Relaxed structures from a DFT study of BCl3 adsorbed on GaN(10-10), with one OH on each top Ga and one H on each top N

They can include metastable forms and reference structures, such as a clean host or a free molecule. Learned potentials proposed many of the starting structures, and made any amorphous part.

A slab (BCl3Ga48H24N48O12), relaxed in r2SCAN+rVV10 with the first 66 atoms held:
136
Lattice="10.8451 0 0 -4.9375 9.0948 0 0 0 35" pbc="T T F"
H 3.904 1.335 5
H 6.695 2.85 5.001
H -1.358 4.366 5.001
H 1.434 5.881 5.001
H 4.227 7.397 5
H -3.826 8.913 5
O 1.875 0.175 5.474
O 4.667 1.692 5.474
O 7.458 3.207 5.474
O -0.595 4.723 5.474
O 2.197 6.238 5.474
O 4.99 7.754 5.474
H 8.355 1.286 6.27
H 0.302 2.801 6.27
H 3.094 4.317 6.27
H 5.886 5.833 6.27
H -2.167 7.349 6.27
H 0.626 8.865 6.27
Ga 1.416 0.73 7.147
Ga 4.208 2.245 7.147
Ga 7 3.761 7.147
Ga -1.053 5.277 7.147
Ga 1.739 6.793 7.147
Ga 4.531 8.308 7.147
N 8.535 0.926 7.213
N 0.482 2.442 7.213
N 3.275 3.957 7.213
N 6.067 5.473 7.213
N -1.986 6.989 7.213
N 0.806 8.505 7.213
Ga 6.812 0.773 8.089
N 3.098 0.956 8.089
Ga -1.241 2.288 8.089
N 5.89 2.471 8.09
Ga 1.551 3.804 8.089
N -2.163 3.987 8.09
Ga 4.343 5.32 8.089
N 0.629 5.503 8.089
Ga -3.71 6.836 8.089
N 3.421 7.019 8.089
Ga -0.918 8.352 8.089
N -4.632 8.535 8.089
Ga 0.002 0.001 9.917
N 7.124 0.199 9.915
Ga 2.794 1.516 9.917
N -0.929 1.715 9.915
Ga 5.586 3.032 9.918
N 1.863 3.231 9.915
Ga -2.467 4.548 9.918
N 4.656 4.747 9.915
Ga 0.325 6.064 9.917
N -3.397 6.262 9.915
Ga 3.117 7.58 9.917
N -0.605 7.778 9.915
Ga 5.424 0.001 10.837
N 1.702 0.199 10.839
Ga 8.216 1.518 10.838
N 4.494 1.715 10.839
Ga 0.163 3.033 10.837
N 7.285 3.231 10.84
Ga 2.955 4.549 10.837
N -0.767 4.746 10.839
Ga 5.747 6.064 10.838
N 2.025 6.262 10.839
Ga -2.306 7.58 10.837
N 4.817 7.778 10.839
Ga 1.394 0.757 12.673
N 8.523 0.956 12.668
Ga 4.189 2.28 12.669
N 0.462 2.469 12.668
Ga 6.982 3.791 12.676
N 3.256 3.988 12.664
Ga -1.071 5.305 12.675
N 6.056 5.506 12.673
Ga 1.721 6.819 12.672
N -2.006 7.016 12.672
Ga 4.515 8.337 12.673
N 0.801 8.537 12.655
Ga 6.823 0.758 13.579
N 3.098 0.96 13.586
Ga -1.236 2.275 13.591
N 5.89 2.468 13.597
Ga 1.554 3.789 13.587
N -2.165 3.991 13.605
Ga 4.349 5.306 13.582
N 0.63 5.503 13.595
Ga -3.701 6.818 13.611
N 3.42 7.021 13.596
Ga -0.903 8.346 13.554
N -4.632 8.53 13.601
Ga -0.006 0.009 15.43
N 7.123 0.193 15.415
Ga 2.776 1.537 15.413
N 9.906 1.701 15.417
Ga 5.576 3.056 15.422
N 1.851 3.224 15.41
Ga -2.467 4.561 15.441
N 4.651 4.744 15.394
Ga 0.315 6.073 15.427
Ga 3.115 7.586 15.424
N -0.576 7.788 15.361
N -3.391 6.261 15.464
N 1.721 0.174 16.278
Ga 8.227 1.499 16.34
N 4.504 1.682 16.299
N 7.3 3.201 16.302
N -0.741 4.711 16.297
N 2.043 6.227 16.298
Ga -2.266 7.584 16.331
N 4.834 7.743 16.305
Ga 0.478 9.081 16.29
Ga 0.172 2.993 16.367
Ga 2.973 4.502 16.352
Ga 5.745 6.019 16.388
H 1.528 0.473 17.241
H 4.287 2.039 17.238
H 7.1 3.545 17.249
H -0.921 5.016 17.262
H 1.876 6.516 17.264
H 4.659 8.072 17.259
O -1.382 7.238 17.864
O 8.289 0.763 18.028
O 0.27 2.216 18
O 3.183 3.786 18.001
O 5.76 5.164 17.987
O 1.098 8.66 18.067
H 6.891 0.049 18.323
H 3.942 4.21 18.433
H 8.928 1.182 18.619
H 0.861 2.661 18.618
H 6.253 5.63 18.677
H 0.491 8.452 18.829
B -1.891 7.024 19.125
Cl -3.659 7.773 19.302
Cl -2.013 5.171 19.517
Cl -0.754 7.863 20.393

A slab (BCl3Ga48H24N48O12), relaxed in r2SCAN+rVV10 with the first 66 atoms held:
136
Lattice="10.8451 0 0 -4.9375 9.0948 0 0 0 35" pbc="T T F"
H 3.904 1.335 5
H 6.695 2.85 5.001
H -1.358 4.366 5.001
H 1.434 5.881 5.001
H 4.227 7.397 5
H -3.826 8.913 5
O 1.875 0.175 5.474
O 4.667 1.692 5.474
O 7.458 3.207 5.474
O -0.595 4.723 5.474
O 2.197 6.238 5.474
O 4.99 7.754 5.474
H 8.355 1.286 6.27
H 0.302 2.801 6.27
H 3.094 4.317 6.27
H 5.886 5.833 6.27
H -2.167 7.349 6.27
H 0.626 8.865 6.27
Ga 1.416 0.73 7.147
Ga 4.208 2.245 7.147
Ga 7 3.761 7.147
Ga -1.053 5.277 7.147
Ga 1.739 6.793 7.147
Ga 4.531 8.308 7.147
N 8.535 0.926 7.213
N 0.482 2.442 7.213
N 3.275 3.957 7.213
N 6.067 5.473 7.213
N -1.986 6.989 7.213
N 0.806 8.505 7.213
Ga 6.812 0.773 8.089
N 3.098 0.956 8.089
Ga -1.241 2.288 8.089
N 5.89 2.471 8.09
Ga 1.551 3.804 8.089
N -2.163 3.987 8.09
Ga 4.343 5.32 8.089
N 0.629 5.503 8.089
Ga -3.71 6.836 8.089
N 3.421 7.019 8.089
Ga -0.918 8.352 8.089
N -4.632 8.535 8.089
Ga 0.002 0.001 9.917
N 7.124 0.199 9.915
Ga 2.794 1.516 9.917
N -0.929 1.715 9.915
Ga 5.586 3.032 9.918
N 1.863 3.231 9.915
Ga -2.467 4.548 9.918
N 4.656 4.747 9.915
Ga 0.325 6.064 9.917
N -3.397 6.262 9.915
Ga 3.117 7.58 9.917
N -0.605 7.778 9.915
Ga 5.424 0.001 10.837
N 1.702 0.199 10.839
Ga 8.216 1.518 10.838
N 4.494 1.715 10.839
Ga 0.163 3.033 10.837
N 7.285 3.231 10.84
Ga 2.955 4.549 10.837
N -0.767 4.746 10.839
Ga 5.747 6.064 10.838
N 2.025 6.262 10.839
Ga -2.306 7.58 10.837
N 4.817 7.778 10.839
Ga 1.401 0.758 12.672
N 8.523 0.957 12.663
Ga 4.188 2.274 12.673
N 0.473 2.473 12.665
Ga 6.982 3.792 12.671
N 3.255 3.985 12.667
Ga -1.07 5.307 12.675
N 6.048 5.5 12.657
Ga 1.72 6.82 12.674
N -1.995 7.024 12.677
Ga 4.512 8.338 12.669
N 0.787 8.532 12.675
Ga 6.824 0.761 13.573
N 3.102 0.951 13.602
Ga -1.229 2.279 13.577
N 5.891 2.47 13.592
Ga 1.557 3.791 13.595
N -2.162 3.987 13.592
Ga 4.35 5.306 13.581
N 0.628 5.509 13.606
Ga 7.134 6.82 13.574
N 3.42 7.021 13.594
Ga -0.906 8.335 13.609
N -4.634 8.536 13.585
Ga -0.005 0.012 15.413
N 7.137 0.199 15.401
Ga 2.779 1.532 15.428
N -0.921 1.712 15.396
Ga 5.579 3.063 15.415
N 1.859 3.225 15.421
Ga -2.471 4.574 15.422
N 4.656 4.748 15.396
Ga 0.328 6.063 15.445
N 7.437 6.256 15.381
Ga 3.122 7.586 15.423
N -0.585 7.777 15.482
Ga 5.448 0.025 16.314
N 1.712 0.165 16.279
Ga 8.248 1.511 16.309
N 4.511 1.698 16.291
N 7.306 3.204 16.291
N -0.748 4.708 16.293
N 2.057 6.228 16.302
Ga -2.325 7.548 16.349
N 4.846 7.742 16.292
Ga 0.177 2.997 16.368
Ga 2.986 4.502 16.359
Ga 5.772 6.021 16.367
H 1.545 0.478 17.242
H 4.304 2.029 17.241
H 7.1 3.545 17.237
H -0.928 5.037 17.248
H 4.661 8.08 17.241
H 1.871 6.477 17.277
O -2.329 6.664 17.923
O 8.433 0.774 17.989
O 0.245 2.235 18.012
O 3.2 3.791 18.007
O 5.835 5.242 18.003
O 1.188 8.897 18.086
H 7.072 0.138 18.278
H 9.098 1.216 18.536
H 3.927 4.226 18.475
H 0.87 2.656 18.615
H 6.472 5.645 18.61
H 0.85 8.182 18.69
B -1.852 7.099 19.13
Cl -1.73 8.991 19.24
Cl 0.086 6.444 19.286
Cl -2.745 6.399 20.564

A slab (BCl3Ga48H24N48O12), relaxed in r2SCAN+rVV10 with the first 66 atoms held:
136
Lattice="10.8451 0 0 -4.9375 9.0948 0 0 0 35" pbc="T T F"
H 3.904 1.335 5
H 6.695 2.85 5.001
H -1.358 4.366 5.001
H 1.434 5.881 5.001
H 4.227 7.397 5
H -3.826 8.913 5
O 1.875 0.175 5.474
O 4.667 1.692 5.474
O 7.458 3.207 5.474
O -0.595 4.723 5.474
O 2.197 6.238 5.474
O 4.99 7.754 5.474
H 8.355 1.286 6.27
H 0.302 2.801 6.27
H 3.094 4.317 6.27
H 5.886 5.833 6.27
H -2.167 7.349 6.27
H 0.626 8.865 6.27
Ga 1.416 0.73 7.147
Ga 4.208 2.245 7.147
Ga 7 3.761 7.147
Ga -1.053 5.277 7.147
Ga 1.739 6.793 7.147
Ga 4.531 8.308 7.147
N 8.535 0.926 7.213
N 0.482 2.442 7.213
N 3.275 3.957 7.213
N 6.067 5.473 7.213
N -1.986 6.989 7.213
N 0.806 8.505 7.213
Ga 6.812 0.773 8.089
N 3.098 0.956 8.089
Ga -1.241 2.288 8.089
N 5.89 2.471 8.09
Ga 1.551 3.804 8.089
N -2.163 3.987 8.09
Ga 4.343 5.32 8.089
N 0.629 5.503 8.089
Ga -3.71 6.836 8.089
N 3.421 7.019 8.089
Ga -0.918 8.352 8.089
N -4.632 8.535 8.089
Ga 0.002 0.001 9.917
N 7.124 0.199 9.915
Ga 2.794 1.516 9.917
N -0.929 1.715 9.915
Ga 5.586 3.032 9.918
N 1.863 3.231 9.915
Ga -2.467 4.548 9.918
N 4.656 4.747 9.915
Ga 0.325 6.064 9.917
N -3.397 6.262 9.915
Ga 3.117 7.58 9.917
N -0.605 7.778 9.915
Ga 5.424 0.001 10.837
N 1.702 0.199 10.839
Ga 8.216 1.518 10.838
N 4.494 1.715 10.839
Ga 0.163 3.033 10.837
N 7.285 3.231 10.84
Ga 2.955 4.549 10.837
N -0.767 4.746 10.839
Ga 5.747 6.064 10.838
N 2.025 6.262 10.839
Ga -2.306 7.58 10.837
N 4.817 7.778 10.839
Ga 1.399 0.758 12.672
N 8.523 0.957 12.661
Ga 4.189 2.274 12.672
N 0.469 2.472 12.665
Ga 6.981 3.792 12.672
N 3.257 3.985 12.665
Ga -1.071 5.307 12.672
N 6.053 5.504 12.668
Ga 1.721 6.822 12.671
N -2 7.021 12.676
Ga 4.514 8.339 12.67
N 0.787 8.533 12.671
Ga 6.822 0.763 13.576
N 3.099 0.953 13.597
Ga -1.232 2.276 13.581
N 5.89 2.473 13.592
Ga 1.557 3.79 13.588
N -2.163 3.99 13.596
Ga 4.349 5.304 13.582
N 0.628 5.507 13.598
Ga 7.141 6.82 13.59
N 3.422 7.018 13.588
Ga -0.908 8.338 13.6
N -4.63 8.533 13.594
Ga -0.008 0.019 15.418
N 7.138 0.2 15.392
Ga 2.793 1.539 15.423
N -0.927 1.714 15.399
Ga 5.576 3.05 15.421
N 1.863 3.229 15.411
Ga -2.47 4.559 15.425
N 4.652 4.744 15.402
Ga 0.325 6.073 15.428
N -3.397 6.259 15.428
Ga 3.116 7.595 15.411
N -0.602 7.775 15.453
N 1.717 0.177 16.291
Ga 8.239 1.49 16.339
N 4.516 1.686 16.285
N 7.305 3.2 16.293
N -0.741 4.707 16.293
N 2.047 6.241 16.292
Ga -2.308 7.57 16.347
N 4.84 7.747 16.291
Ga 0.527 9.085 16.346
Ga 0.186 2.989 16.355
Ga 2.971 4.518 16.359
Ga 5.747 6.025 16.361
H 1.527 0.518 17.241
H 4.302 1.985 17.245
H 7.096 3.533 17.24
H 1.867 6.567 17.247
H 4.631 8.097 17.232
H -0.913 5.01 17.255
O 8.448 0.772 18.002
O 0.293 2.248 18.006
O 3.111 3.83 18.021
O 5.835 5.258 18.009
O 0.952 8.584 18.06
H 1.81 8.973 18.315
Cl -2.11 6.893 18.43
H 9.166 1.202 18.488
H 3.846 4.221 18.511
H 0.998 2.604 18.564
H 6.435 5.712 18.611
H 4.746 0.236 18.898
O 3.966 0.83 19.131
B 3.483 0.701 20.362
Cl 2.045 1.617 20.823
Cl -0.71 8.743 21.564

A slab (BCl3Ga48H24N48O12), relaxed in r2SCAN+rVV10 with the first 66 atoms held:
136
Lattice="10.8451 0 0 -4.9375 9.0948 0 0 0 35" pbc="T T F"
H 3.904 1.335 5
H 6.695 2.85 5.001
H -1.358 4.366 5.001
H 1.434 5.881 5.001
H 4.227 7.397 5
H -3.826 8.913 5
O 1.875 0.175 5.474
O 4.667 1.692 5.474
O 7.458 3.207 5.474
O -0.595 4.723 5.474
O 2.197 6.238 5.474
O 4.99 7.754 5.474
H 8.355 1.286 6.27
H 0.302 2.801 6.27
H 3.094 4.317 6.27
H 5.886 5.833 6.27
H -2.167 7.349 6.27
H 0.626 8.865 6.27
Ga 1.416 0.73 7.147
Ga 4.208 2.245 7.147
Ga 7 3.761 7.147
Ga -1.053 5.277 7.147
Ga 1.739 6.793 7.147
Ga 4.531 8.308 7.147
N 8.535 0.926 7.213
N 0.482 2.442 7.213
N 3.275 3.957 7.213
N 6.067 5.473 7.213
N -1.986 6.989 7.213
N 0.806 8.505 7.213
Ga 6.812 0.773 8.089
N 3.098 0.956 8.089
Ga -1.241 2.288 8.089
N 5.89 2.471 8.09
Ga 1.551 3.804 8.089
N -2.163 3.987 8.09
Ga 4.343 5.32 8.089
N 0.629 5.503 8.089
Ga -3.71 6.836 8.089
N 3.421 7.019 8.089
Ga -0.918 8.352 8.089
N -4.632 8.535 8.089
Ga 0.002 0.001 9.917
N 7.124 0.199 9.915
Ga 2.794 1.516 9.917
N -0.929 1.715 9.915
Ga 5.586 3.032 9.918
N 1.863 3.231 9.915
Ga -2.467 4.548 9.918
N 4.656 4.747 9.915
Ga 0.325 6.064 9.917
N -3.397 6.262 9.915
Ga 3.117 7.58 9.917
N -0.605 7.778 9.915
Ga 5.424 0.001 10.837
N 1.702 0.199 10.839
Ga 8.216 1.518 10.838
N 4.494 1.715 10.839
Ga 0.163 3.033 10.837
N 7.285 3.231 10.84
Ga 2.955 4.549 10.837
N -0.767 4.746 10.839
Ga 5.747 6.064 10.838
N 2.025 6.262 10.839
Ga -2.306 7.58 10.837
N 4.817 7.778 10.839
Ga 1.399 0.76 12.668
N 8.516 0.954 12.672
Ga 4.191 2.274 12.672
N 0.468 2.471 12.659
Ga 6.98 3.79 12.674
N 3.262 3.987 12.666
Ga -1.069 5.309 12.671
N 6.048 5.503 12.673
Ga 1.719 6.823 12.672
N -2.003 7.017 12.665
Ga 4.513 8.338 12.673
N 0.797 8.54 12.67
Ga 6.821 0.756 13.606
N 3.097 0.957 13.588
Ga -1.231 2.278 13.574
N 5.891 2.47 13.602
Ga 1.557 3.79 13.58
N -2.164 3.99 13.591
Ga 4.345 5.304 13.59
N 0.631 5.504 13.593
Ga -3.699 6.821 13.591
N 3.419 7.021 13.6
Ga -0.91 8.34 13.579
N -4.628 8.533 13.589
Ga 0.01 0.023 15.41
Ga 2.785 1.526 15.416
N -0.916 1.717 15.391
Ga 5.574 3.045 15.426
N 1.862 3.222 15.396
Ga -2.465 4.566 15.419
N 4.645 4.74 15.425
Ga 0.313 6.088 15.422
N 7.446 6.256 15.428
Ga 3.108 7.588 15.428
N -0.602 7.784 15.387
N 7.133 0.197 15.461
N 1.726 0.16 16.294
Ga 8.256 1.51 16.333
N 4.506 1.689 16.291
Ga 0.184 3.01 16.342
N 7.306 3.203 16.286
N -0.744 4.716 16.29
Ga 5.754 6.043 16.329
N 2.043 6.23 16.3
N 4.844 7.755 16.27
Ga 2.95 4.505 16.364
Ga -2.273 7.542 16.379
Ga 0.482 9.065 16.369
H 1.523 0.505 17.238
H 4.301 2.014 17.242
H -0.954 5.087 17.227
H 4.684 8.033 17.24
H 7.149 3.503 17.252
H 1.871 6.545 17.259
O 0.344 2.272 18.002
O 2.986 3.719 18.003
O -1.888 6.852 17.998
O 8.669 1.082 18.073
O 0.47 8.426 18.061
H 9.521 1.482 18.343
Cl 5.916 5.436 18.422
H -1.124 7.332 18.361
H 1.055 2.701 18.499
H 1.303 8.39 18.548
H 3.436 4.235 18.682
H 3.431 8.912 18.688
O 3.109 7.961 18.972
B 3.667 7.443 20.068
Cl 3.034 5.926 20.714
Cl 4.999 8.242 20.895
